r2SCAN meta-GGA predicts that Ge2MnZr6 (P-62m, #189) has a molecular-field ordering temperature of 451 K, a θCW of 451 K, a magnon bandwidth of 168 meV, a spin-wave stiffness coefficient of 572 meV Å² and a micromagnetic exchange constant of 2.9 pJ/m.

r2SCAN meta-GGA gives crednerite (CuMnO2) a molecular-field ordering temperature of 165 K and a θCW of -156 K.

r2SCAN meta-GGA gives FeO4Ta (C2/m, #12) a molecular-field ordering temperature of 405 K.

r2SCAN meta-GGA gives C2Cs2O6Rb (C2/m, #12) a molecular-field ordering temperature of 135 K, a θCW of 135 K, a magnon bandwidth of 628 meV, a spin-wave stiffness coefficient of 63 meV Å² and a micromagnetic exchange constant of 0.12 pJ/m.

r2SCAN meta-GGA gives Ni2O8PaRu (Cmmm, #65) a molecular-field ordering temperature of 260 K.

r2SCAN meta-GGA gives Li2SrOs2O7 (I4/mmm) a molecular-field ordering temperature of 961 K, a θCW of -834 K, a magnon bandwidth of 235 meV and a maximum magnon propagation speed of 95 km s⁻¹.

r2SCAN meta-GGA predicts that Co3Hf2Sc2 (R-3m, #166) has a molecular-field ordering temperature of 327 K, a θCW of 141 K, a magnon bandwidth of 407 meV, a maximum magnon propagation speed of 67 km s⁻¹ and a smallest spin wave velocity of 21 km s⁻¹.

r2SCAN+U gives LiO5V2 (Pmn2_1, #31) a molecular-field ordering temperature of 73 K.

r2SCAN+U gives CrGaMn2O6 (P1, #1) a molecular-field ordering temperature of 137 K.

r2SCAN meta-GGA predicts that Ga2Sc5Sn (I4/mcm, #140) has a molecular-field ordering temperature of 33 K.

r2SCAN meta-GGA predicts that La3BeTiS7 (P63) has a molecular-field ordering temperature of 289 K, a magnon bandwidth of 395 meV and a maximum magnon propagation speed of 160 km s⁻¹.

r2SCAN meta-GGA predicts that GaMnO5Sr2 (Fmmm, #69) has a molecular-field ordering temperature of 276 K, a θCW of -277 K, a magnon bandwidth of 39 meV, a maximum magnon propagation speed of 17 km s⁻¹ and a smallest spin wave velocity of 9.9 km s⁻¹.

r2SCAN meta-GGA predicts that Ba3Mn2PtO9 (R-3m) has a molecular-field ordering temperature of 254 K and a θCW of -275 K.

r2SCAN meta-GGA predicts that Cr4Gd4O11 (P1, #1) has a molecular-field ordering temperature of 479 K.

r2SCAN meta-GGA predicts that B2CoCr2 (P4/mbm, #127) has a molecular-field ordering temperature of 1370 K and a θCW of 1340 K.

r2SCAN meta-GGA gives Co3O6Pa (P-1, #2) a molecular-field ordering temperature of 263 K and a θCW of -29 K.

r2SCAN meta-GGA gives CH6Br3MnP (P1, #1) a molecular-field ordering temperature of 115 K and a θCW of -119 K.

r2SCAN+U predicts that BCo3O7P (Cm, #8) has a molecular-field ordering temperature of 38 K.

r2SCAN meta-GGA predicts that SnTe4V (C2/m, #12) has a molecular-field ordering temperature of 267 K, a θCW of -127 K, a magnon bandwidth of 97 meV and a maximum magnon propagation speed of 76 km s⁻¹.

r2SCAN meta-GGA gives CaMnNiAs2 (I-4m2) a molecular-field ordering temperature of 325 K, a θCW of 325 K and a magnon bandwidth of 89 meV.

r2SCAN+U gives Tl2VF5 (C2/c) a molecular-field ordering temperature of 15 K.

r2SCAN meta-GGA gives WCr4Pt (F-43m) (remark: The state that began with all its spins parallel has lost its moments, and lies 2.4 meV per spin above this order in r2SCAN, which is far less than parallel spins do in the model. So its spins don't follow the model, and none of these values can be relied on) a molecular-field ordering temperature of 233 K.

r2SCAN meta-GGA predicts that Mg14NiCoO16 (P4/mmm) has a molecular-field ordering temperature of 232 K, a magnon bandwidth of 66 meV and a smallest spin wave velocity of 5.2 km s⁻¹.

r2SCAN meta-GGA predicts that BaFe4LuO7 (P2_1, #4) has a molecular-field ordering temperature of 367 K.